| Formula | Case | Functional | Remark | Transition level above valence band of amorphous Si3N4 (0/-2) [eV] | Transition level below conduction band of amorphous Si3N4 (0/-2) [eV] | Transition level above valence band of amorphous SiO2 (0/-2) [eV] | Transition level below conduction band of amorphous SiO2 (0/-2) [eV] |
|---|---|---|---|---|---|---|---|
| interstitial O near the interface of SiO2 on Si3N4 | 3.0 Å into the amorphous SiO2 from interface 1, bonded to 2 Si at charge 0, bonded to 2 Si at charge -2 | hybrid DFT (HSE06) | one site in one model; the defect moves or rebonds away from this site; not converged with the cell's size; this method missed its lab check | 1.64 | 2.80 | 4.03 | 3.44 |